compound & space group & system & functional & remark & calculated band-gap energy [eV] \\
\hline
Bi$_4$SeTe$_5$ & P2/m, #10 & - & rev-vdW-DF2 & - & 0.2 \\
AuZn$_5$(010) slab & P2$_1$/m, #11 & 16.0 Å film & PBEsol & - & 0.0 \\
Li$_4$OBrCl & Cmcm, #63 & - & HSE06 & - & 6.3 \\
Ca2PdO3 & Immm & - & r2SCAN & - & 0.5 \\
V2WNi & P4/mmm & - & HSE12 & - & 0.0 \\
Sc$_6$Au$_5$Ag & - & (010)-cut slab, about 7 Å thick ({110} on the underlying cubic axes) & HSE06 & - & 0.0 \\
RhPtPd$_4$(001) slab & C2/m, #12 & 12.6 Å film & r2SCAN+SOC & - & 0.0 \\
Ti6RuFe & - & (100) film, about 11 Å thick ({110} on the underlying tetragonal axes) & HSE06 & - & 0.0 \\
WMoSn & I4/mmm & - & r2SCAN+rVV10 & - & 0.0 \\
Ag$_5$Sn(010) slab & Cmmm, #65 & 18.1 Å film & HSE06 & - & 0.0 \\
In$_4$Ga$_3$BSb$_8$ & P3m1, #156 & - & LDA & - & 0.0 \\
VP$_4$(001) slab & C2/c, #15 & 5.4 Å film & r2SCAN+rVV10 & - & 0.0 \\
Mg$_3$Pd$_4$Al$_2$(0001) slab & P$\bar{3}$m1, #164 & 8.4 Å film & HSE03 & - & 0.0 \\
CsRbPdSe$_2$(100) slab & Imm2, #44 & 11.5 Å film & rev-vdW-DF2 & doubtful: the gap is so narrow that the bands may be crossed or inverted & 0.0 \\
Mg$_8$La(110) slab & I4/mmm, #139 & 13.6 Å film & r2SCAN & - & 0.0 \\
MnAsSe & P2$_1$/c, #14 & - & PBEsol+DMFT & - & 0.0 \\